Simulation summary

Compound  Space group  Method  Result
Tl₂PbBe₂F₈  R-3m  r2SCAN+rVV10  magnetic moment per atom 0.00 μB per atom
LiPa₃O₈  C2  r2SCAN meta-GGA  formation energy per atom -3.69 eV per atom
La6Pt2N  P21/c  r2SCAN meta-GGA  shear modulus 17 GPa; E-modulus 45 GPa
Rb₃Tl₃Bi₂  Cmcm  r2SCAN+rVV10  formation energy per atom -0.33 eV per atom